- Ga8Sn3Te17 (space group P4): a fit to the RPA's screening (on r2SCAN's bands) inverse screening length μ 1.15 Å⁻¹
- LiGa3As2Se2 (space group P-4m2): a fit to the RPA's screening (on r2SCAN's bands) inverse screening length μ 1.18 Å⁻¹